First-principles data

(001)-oriented Hf2TiC3 surface in Immm, 19.1 Å thick film
functional: DFT-r2SCAN
remark: doubtful: it includes the strain energy of another functional's geometry
γ_surf: 3.8 J/m^2

V2NbTa2C5 in Immm
functional: DFT-PBE
a-axis lattice constant: 3.093 Å
lattice constant b: 4.380 Å
cell length c: 15.43 Å
ρ: 9.799 g/cc
mean nearest-neighbour distance: 2.166 Å
minimum atomic pair distance r_min: 2.150 Å

LaYO3 in P-3m1
functional: DFT-PBEsol
a-axis lattice constant: 3.776 Å
cell length c: 11.82 Å
ρ: 6.272 g/cc
mean nearest-neighbour distance: 2.333 Å
minimum atomic pair distance r_min: 2.241 Å

Na2TiWO6 in R3
functional: CHGNet 0.3.0 (machine-learned potential)
volume: 12 Å^3/atom

GaAlAs2 in P3m1, neutral arsenic monovacancy (V_As) (site 4 of 6), 48-atom supercell, referenced to the pure elements
functional: DFT-PBEsol
formation energy E_f: 3.5 eV

Fe3NiB2 in Fmm2, (110) surface, 7.2 Å film
functional: DFT-PBE
magnetic moment: 1.1 μB/atom

TaNbN in P31m, neutral tantalum monovacancy (V_Ta), calculated in a cell of 27 atoms
functional: DFT-PBE
average outward relaxation of the first-neighbor shell around the defect: 0.038 Å
maximum host-atom displacement Δr_max: 0.145 Å

Hg3Zn3Se3Te2S in P31m, neutral mercury self-interstitial (Hg_i), calculated in a cell of 36 atoms
functional: DFT-HSE06
theoretical widest DOS gap near the Fermi level EF: 0.700 eV
theoretical highest occupied to lowest unoccupied eigenvalue gap: 0.700 eV